First-principles data

Calculations on Gd(TeO$_{3}$)F [P2$_{1}$/m, No. 11] with r2SCAN yield a net spin moment of 1.2 Bohr magnetons per atom.

With r2SCAN+U, we obtain for Ce$_{2}$PaO$_{4}$Se [P4/mmm, No. 123] a net spin moment of 0.4 Bohr magnetons per atom.

With r2SCAN, we obtain for Y2MoCoSi2C [Cm] a net spin moment of 0.0 Bohr magnetons per atom.

Calculations on Mo2CrSi [Ama2] with r2SCAN yield a net spin moment of 0.0 Bohr magnetons per atom.